| formula | symmetry | case | method | result |
|---|---|---|---|---|
| cubic intermetallic In$_2$Cu | Fm-3m, No. 225 | neutral copper antisite on the indium site, cell size N$_{atoms}$ = 24 | DFT (PBEsol) | D(E) averaged from about 0.4 eV below to about 0.4 eV above E$_F$ 0.349 states/eV per atom |
| WMoSi4 | P21/m | (010) surface, 9.0 Å film | DFT (PBEsol) | D(E) averaged from about 0.2 eV below to about 0.2 eV above E$_F$ 0.465 states/eV per atom |
| InGaAsBi | R3m | - | PET-OMat-S (machine-learned potential) | volume per atom 32 A^3/atom |
| 2H-CdI2 | P-3m1 | sheet, 3 layers | PET-OMAD-S+D3(BJ) (machine-learned potential) | cleaving energy 0.4 J m⁻² |